First-principles data

formula & space group & system & functional & remark & result \\
\hline
W & Pm-3n, cubic & A15 phase, pure shear stress on the (001) plane in the [110] direction & r2SCAN meta-GGA & not checked against measurements; approximate; only a few wavevectors were tested & soft-phonon-limited theoretical strength (true stress) 21.3 GPa; critical engineering shear strain γ_c for the first lattice instability 26.1 % \\
ZrN & Fm-3m, cubic & under uniaxial strain perpendicular to (110), in-plane lattice parameters fixed & r2SCAN meta-GGA & not checked against measurements; approximate; only a few wavevectors were tested & soft-phonon-limited theoretical strength (true stress) 42.1 GPa; relative elongation ΔL/L_0 at the first loss of stability 15.2 % \\